Simulation summary

ordered Ba$_{0.5}$Sr$_{0.5}$Hf$_{0.5}$Zr$_{0.5}$O$_{3}$ [No. 123], substitutional lanthanum on the zirconium site (LaZr), 1/4 substitution by WC (remark: doubtful: it includes the strain energy of another functional's geometry) → substitutional energy 4.95 eV
CoPdSi [No. 189], substitutional arsenic on the silicon site (AsSi) (next to 6 Co and 3 Pd), 1/9 substitution by r²SCAN (remark: doubtful: it includes the strain energy of another functional's geometry) → substitutional energy 1.05 eV
Sn$_{2}$Ge$_{5}$Si$_{5}$ [No. 6], substitutional antimony on the silicon site (SbSi) (site 3 of 5), 1/10 substitution by optB86b-vdW (remark: doubtful: it includes the strain energy of another functional's geometry) → substitutional energy 0.55 eV
W$_{2}$C [No. 60], substitutional chlorine on the carbon site (ClC), 1/8 substitution by MACE-MPA-0 (machine-learned potential) → substitutional energy 4.63 eV
AuAg$_{3}$Cu$_{8}$Sn$_{4}$ [No. 8], substitutional lithium on the silver site (LiAg) (next to 1 Ag, 7 Cu and 4 Sn), 1/6 substitution by PET-OMat-S (machine-learned potential) → substitutional energy -0.83 eV
SnSi5C4Ge2 [P3m1], As substituting for C (site 4 of 4), 1 in 12 by GGA-PBE → substitutional energy 0.22 eV
alpha-GeTe [R3m], Ga substituting for Ge, 1 in 16 by GGA-PBEsol (remark: doubtful) → substitutional energy -0.09 eV
ordered SnS$_{1.5}$Se$_{0.5}$ [No. 156], substitutional arsenic on the sulfur site (AsS) (site 3 of 3), 1/12 substitution by PET-OMat-S+D3(BJ) (machine-learned potential) → substitutional energy 1.71 eV
Cu$_{2}$ZnSnSe$_{4}$ [No. 121], substitutional phosphorus on the selenium site (PSe), 1/16 substitution by GGA-PBE (remark: doubtful: it includes the strain energy of another functional's geometry) → substitutional energy 0.76 eV
ZnSb2O4 [P42/mbc], Cu substituting for Zn, 1 in 4 by MACE-MPA-0 (machine-learned potential) → substitutional energy 2.02 eV
ordered Ge$_{0.25}$Si$_{0.75}$O$_{2}$ [No. 71], substitutional silver on the silicon site (AgSi) (site 1 of 2), 1/9 substitution by r²SCAN (remark: doubtful: it includes the strain energy of another functional's geometry) → substitutional energy 10.87 eV
AlF3 [Pm-3m], Ti substituting for Al, 1 in 8 by GGA-PBE → substitutional energy 1.19 eV
In2BrI [Amm2], S substituting for Br, 1 in 6 by GGA-PBE (remark: doubtful) → substitutional energy 1.48 eV
ZrSnS$_{2}$Se$_{2}$ [No. 156], substitutional nitrogen on the sulfur site (NS) (next to 3 Sn), 1/8 substitution by DFT-LDA (remark: doubtful: it includes the strain energy of another functional's geometry) → substitutional energy 2.74 eV
ilmenite-type LiAsO$_{3}$, substitutional fluorine on the oxygen site (FO), 1/24 substitution by GGA-PBEsol (remark: doubtful) → substitutional energy 0.61 eV
Li2CdSiGe2 [R3m], Zn substituting for Li (site 2 of 2), 1 in 8 by TPSS (remark: doubtful: it includes the strain energy of another functional's geometry) → substitutional energy 1.10 eV
MoW$_{2}$N$_{3}$ [No. 155], substitutional phosphorus on the nitrogen site (PN), 1/12 substitution by GGA-PBE → substitutional energy 0.72 eV
h-ScMnO$_{3}$, substitutional yttrium on the scandium site (YSc) (site 1 of 2), 1/6 substitution by GGA-PBEsol → substitutional energy -0.18 eV
ordered W$_{0.25}$Mo$_{0.75}$N [No. 8], substitutional tin on the tungsten site (SnW) (site 1 of 2), 1/4 substitution by GGA-PBEsol → substitutional energy 4.27 eV
molybdenite (MoS$_{2}$) [No. 194], substitutional phosphorus on the sulfur site (PS), biaxial ε$_{∥}$ = +1.5% on (0001), doping level 1/16 by DFT-LDA (remark: doubtful: it includes the strain energy of another functional's geometry) → substitutional energy 1.79 eV
ordered Hf$_{0.5}$Zr$_{0.5}$O$_{2}$ [No. 115], substitutional lanthanum on the hafnium site (LaHf), 1/4 substitution by MACE-MPA-0+D3(BJ) (machine-learned potential) → substitutional energy 2.29 eV
ordered CuIn$_{0.5}$Ga$_{0.5}$O$_{2}$ [No. 164], substitutional mercury on the gallium site (HgGa), 1/4 substitution by GGA-PBE (remark: doubtful: it includes the strain energy of another functional's geometry) → substitutional energy 4.12 eV
WMoSe2Te2 [P3m1], Sb substituting for Te (site 3 of 4), 1 in 12 by GGA-PBE (remark: doubtful: it includes the strain energy of another functional's geometry) → substitutional energy 1.24 eV
Ba$_{2}$TiRuO$_{6}$ [No. 225], substitutional vanadium on the titanium site, 1/4 substitution by GGA-PBEsol → substitutional energy 1.97 eV